Calculated properties

Compound; Case; Method; Remark; Result
Si(100)-(2×1) with coadsorbed NH2 and H (one pair per dimer, all NH2 along one edge of the dimer row); "band of the wag of NH2 bonded to Si (mixed with the Si-N stretch of NH2 bonded to Si; the higher in wavenumber of 2 such; one mode per cell) at the reacting site after the step N-H* + MoO2Cl2 → N-MoO2Cl* + HCl, 1.2 nm² supercell"; r2SCAN+rVV10; "not checked against measurements; this method's intensities are noisy on Si and Ge, and weak ones by twofold or more; the product may have lower forms"; out-of-plane IR intensity per cell 25 km/mol
amorphous SiO2 with a surface OH density of 4.1 nm⁻²; "band of the bend of CH bonded to two C and Hf (the 2nd highest in wavenumber of 6 such; one mode per cell) at the reacting site after the step O-H* + O-Hf(C5H5)(NMe2)2* → (O)2Hf(C5H5)(NMe2)* + HNMe2 (earlier: HfCp(NMe2)3 binds at O-H and loses NMe2 as HNMe2), 1.5 nm² supercell"; DFT-PBEsol; "not checked against measurements; one small patch, and a learned potential made the glass; the product may have lower forms"; out-of-plane IR intensity per cell 0.1 km/mol
pristine β-Si3N4(0001); band of the umbrella of CH3 bonded to N (4 modes per cell) at the reacting site after the step Hf(NEtMe)4 → Hf(NEtMe)3* + NEtMe*, 1.5 nm² supercell; DFT-PBEsol; "not checked against measurements; the product may have lower forms"; out-of-plane IR intensity per cell 6.6 km/mol
Ge(100)-(2×1) with coadsorbed OH and H (one pair per dimer, all OH along one edge of the dimer row); band of the symmetric C-H stretch of CH2 bonded to C and N (2 modes per cell) at the reacting site after the step O-H* + Hf(NEtMe)4 → O-Hf(NEtMe)3* + HNEtMe, 1.3 nm² supercell; DFT-PBEsol; "not checked against measurements; the product may have lower forms"; out-of-plane IR intensity per cell 21 km/mol
hydroxylated monoclinic HfO2(001), with 7.6 bridging OH per nm²; band of the O-H stretch of hydrogen-bonded OH bonded to two Hf (3 modes per cell) at the reacting site before the step O-H* + HfCl4 → O-HfCl3* + HCl, 1.1 nm² cell; r2SCAN+rVV10; not checked against measurements; out-of-plane IR intensity per cell 12 km/mol
hydroxylated α-Al2O3(0001) surface with 15.3 bridging OH groups per nm²; "band of the Al-O stretch of OH bonded to two Al (mixed with the motion of the slab's own bonds; one mode per cell) at the reacting site after the step O-H* + SiCl4 → O-SiCl3* + HCl, 1.4 nm² supercell"; DFT-PBEsol; "not checked against measurements; the product may have lower forms; less sure, as it couples to atoms that were held; rough, from few k-points"; IR intensity per cell summed over both in-plane directions 100 km/mol
(3 OH + H2O)/AlN(0001) with one adsorbate atop every surface Al; "band of the O-H stretch of hydrogen-bonded OH2 bonded to Al (the 4th highest in wavenumber of 6 such; one mode per cell), 1.0 nm² supercell"; DFT-PBEsol; "not checked against measurements; the slab has an unscreened polarization field; rough, from few k-points"; IR intensity per cell summed over both in-plane directions 4200 km/mol